First-principles data

Task: estimate the HSE06 hybrid DFT result for a (110) thin film of WTiO<sub>4</sub> (about 7 Å thick ({100} on the underlying tetragonal axes), with Se for the outermost O) (remark: doubtful: this k-mesh is coarse for a metal).
Answer: ionisation energy 5.7 eV

Task: estimate the r2SCAN meta-GGA result for a 2D sheet of orthorhombic YFBr<sub>2</sub> (No. 71) (2 layers).
Answer: ionisation energy 7.8 eV

Q: What does HSEsol give for a sheet of MgBrAt (C2/m) (1 layer)?
A: The ionisation energy is 6.4 eV.

Q: What does r2SCAN meta-GGA give for cristobalite-type germanium dioxide(001) (No. 92) (10.8 Å film)?
A: The ionisation energy is 8.3 eV.

Q: What does DFT (PBEsol) give for trigonal Cd<sub>3</sub>ZnS<sub>3</sub>Te(11-20) (No. 156) (10.3 Å film)?
A: The ionisation energy is 5.4 eV.

Q: What does DFT-LDA give for a 2D sheet of monoclinic WMoSSe<sub>3</sub> (No. 11) (1 layer) (remark: doubtful)?
A: The ionisation energy is 5.6 eV.

Q: What does HSE06 hybrid DFT give for tetragonal Tl<sub>5</sub>Br<sub>4</sub>I(110) (No. 139) (13.3 Å film)?
A: The ionisation energy is 5.6 eV.

Task: estimate the vdW-DF2 result for a 2D sheet of Pt<sub>3</sub>Se<sub>4</sub>Te<sub>2</sub> (remark: doubtful).
Answer: ionisation energy 5.3 eV

Q: What does N12 give for the (001) surface plane of monoclinic indium tantalate (InTaO<sub>4</sub>) (No. 12) (19.9 Å film)?
A: The ionisation energy is 8.1 eV.

Q: What does DFT (PBEsol) give for the (100) surface of LiBaGaP2 (C2/m) (21.6 Å film)?
A: The ionisation energy is 3.3 eV.

Task: estimate the DFT (PBEsol) result for the (001) surface of MnTiO3 (Pnma) (10.2 Å film) (remark: not the ground state).
Answer: ionisation energy 4.8 eV

Task: estimate the DFT (PBEsol) result for the (10-11) surface of Ca2SF2 (P-3m1) (9.0 Å film).
Answer: ionisation energy 2.3 eV

Q: What does r2SCAN meta-GGA give for the (100) surface of In2Al3P2As3 (Imm2) (8.1 Å film)?
A: The ionisation energy is 5.4 eV.

Q: What does HISS give for orthorhombic V<sub>2</sub>TiO<sub>5</sub>(001) (No. 63) (14.6 Å film) (remark: doubtful: this k-mesh is coarse for a metal)?
A: The ionisation energy is 5.7 eV.

Task: estimate the r2SCAN meta-GGA result for tetragonal TbAgTe<sub>2</sub>(001) (No. 113) (9.4 Å film) (remark: not the ground state).
Answer: ionisation energy 5.4 eV

Task: estimate the TM result for a neutral Pd-on-Fe antisite (Pd<sub>Fe</sub>) in a sheet of FePd<sub>2</sub>O<sub>6</sub> (36-atom cell) (remark: doubtful).
Answer: ionisation energy 7.2 eV

Task: estimate the r2SCAN meta-GGA result for the (11-20) surface of CsCoF3 (P63/mmc) (12.5 Å film) (remark: doubtful: the cell isn't fully relaxed).
Answer: ionisation energy 4.3 eV

Q: What does SOGGA give for trigonal Cd<sub>2</sub>SnS<sub>2</sub>Se(11-20) (No. 156) (7.9 Å film)?
A: The ionisation energy is 4.6 eV.

Task: estimate the N12 result for hexagonal Sc<sub>2</sub>CS(11-20) (No. 194) (6.8 Å film).
Answer: ionisation energy 3.9 eV

Q: What does HSE12s give for the (010) surface plane of monoclinic barium orthosilicate (Ba<sub>2</sub>SiO<sub>4</sub>) (No. 11) (5.7 Å film)?
A: The ionisation energy is 5.6 eV.

Task: estimate the HISS result for the (110) surface of In2AlAs3 (C2221) (5.6 Å film) (remark: doubtful: the cells may differ in a second way, such as a distortion that only some of them made, so their differences needn't come from the stated change).
Answer: ionisation energy 4.9 eV

Task: estimate the HSE12s result for tetragonal TiSiC<sub>2</sub>(100) (No. 115) (7.9 Å film).
Answer: ionisation energy 4.7 eV

Task: estimate the r2SCAN meta-GGA result for rhombohedral InAlPSb(11-20) (No. 160) (4.2 Å film).
Answer: ionisation energy 5.6 eV

Q: What does optB88-vdW give for monoclinic La<sub>2</sub>CoPtO<sub>6</sub>(010) (No. 14) (11.6 Å film)?
A: The ionisation energy is 4.9 eV.